WMo₂Cr (#216) by GGA-PBEsol (remark: without LO-TO splitting) → top zone-centre optical mode 258 cm-1
WMoS₂Se₂ (#187) by GFN1-xTB (tight binding) (remark: doubtful: it relaxed to a cell whose proportions differ from the given one's by over 8%) → cell volume per atom 18.2 Å^3/atom
LuY₃Ag₂ (#123) by SG4 → ΔE_f -0.19 eV atom⁻¹
GeBiTe₃ (#148), on the lattice of SiBiTe3 by rVV10 (remark: without LO-TO splitting) → top zone-centre optical mode 264 cm-1
BaSrFe2N6 (Fm-3m) by GGA-PBEsol → cell volume per atom 11.3 Å^3/atom
Li₄OBrI (#107) by GGA-PBEsol → Debye temperature Θ_D from the average sound velocity 301.2 K
AuSnAs (R3m) by OFR2 (remark: doubtful) → conduction-band effective mass 0.07 m_0
Zr2AgAl (Cmmm) by GGA-PBEsol → theoretical band gap E_g 0.00 eV
Ba₂AgAs (#225) by GGA-PBEsol → compression modulus 37 GPa
Y4BNS2 (P2/m) by DFT-LDA → cell volume per atom 18.0 Å^3/atom
MgIn₂ZrN₄ (#121) by HSE → cell volume per atom 14.8 Å^3/atom
Ru5Ga (Cmmm) by r²SCAN → ΔE_f 0.06 eV atom⁻¹
AgCd₂GaS₄ (#121) by PET-OMat-S (machine-learned potential) → compression modulus 56 GPa
Li₂CdF₆ (#225) by PET-MAD-S 1.6 (machine-learned potential) → ΔE_f -1.80 eV atom⁻¹
Y₃ScS₄ (#221) by GGA-PBEsol → cell volume per atom 19.6 Å^3/atom
Cu2In (R3m) by GGA-PBEsol (remark: doubtful) → density of states N(E) averaged over approximately E_F ± 0.2 eV 0.335 states/eV per atom, mean Fermi speed 8.722 10⁵ m/s